Simulation summary

## orthorhombic Hf2ZrTiO8 in C222, ε_biax = +1% in the (001) plane
PET-MAD-S 1.6+D3(BJ) (machine-learned potential) results
elastic strain energy: 1.458 meV per atom
direction-averaged in-plane stress σ_ip (positive for tension): 1.768 GPa

## orthorhombic Fe4CoPt2Ni in Amm2, under +5.4% shear between [001] and [010]
PET-OMat-S (machine-learned potential) results
elastic strain energy: 13.23 meV per atom
shear stress component: 6.660 GPa